According to r²SCAN, orthorhombic Hf₃TlN (space group No. 63) has a modulus of elasticity in shear of 75 GPa and a Young's modulus of 192 GPa.
According to r²SCAN, ZrSe (space group P6<sub>3</sub>/mmc, No. 194) has a modulus of elasticity in shear of 64 GPa and a Young's modulus of 163 GPa.